Simulation summary

Crystal  Symmetry  System  Theory  Remark  Work function Φ [eV]
MgPtNiAl  F-43m  (110) slab, 17.0 Å film  PBEsol  -  4.42
CaVGe3  P63/mmc  (11-20) surface, 9.2 Å film  r2SCAN  doubtful: the cells may be in different spin or electronic states, so their differences needn't come from the stated change  4.35